Computed values

When Ag2PdAl3 in P3m1 is calculated with EAM (force field) (remark: doubtful: it relaxed to a cell whose proportions differ from the given one's by over 8%), the stiffness matrix element C44 is 22.39 GPa, the polycrystalline Poisson's ratio ν (Hill average) is 0.367, the longitudinal sound velocity vl (polycrystalline) is 4.800 km s⁻¹, the polycrystalline transverse sound velocity is 2.200 km s⁻¹ and the Debye temperature from elastic constants is 289.9 K.
When Al6Ru2Nb in No. 69 is calculated with DFT-PBEsol, the cell volume per atom is 14.6 Å³/atom.
We ran optB86b-vdW on TaSrO3 in No. 140 and found that its density of states N(E) averaged over approximately EF ± 0.2 eV is 0.237 states/eV per atom.
We ran DFT-HSE06 on NiCo2Fe in No. 119 (+0.8% biaxial strain in the (001) plane) and found that its net magnetic moment μ is 1.88 μ_B/atom.
When C10H10Cl2HgN6O2 in No. 2 (at 1.5 GPa) is calculated with PET-OMAD-S+D3(BJ) (machine-learned potential) (remark: without LO-TO splitting), the highest optical phonon frequency at Γ is 3330 cm-1.
We ran DFT-r2SCAN on hexagonal Na2CO3 (-0.5% biaxial strain in the (0001) plane) and found that its elastic strain energy is 0.265 meV per atom and its mean in-plane stress σ∥ (positive = tensile) is -0.698 GPa.
We ran rVV10 on C6H2Cl2N2O in P212121 (remark: doubtful) and found that its hole eff. mass (directional harmonic avg.) is 7.561 m_e.
We ran DFT-r2SCAN on Ni9Pd2Co in No. 139 (I4/mmm order with 56% unlike pairs) and found that its cell volume per atom is 11.4 Å³/atom.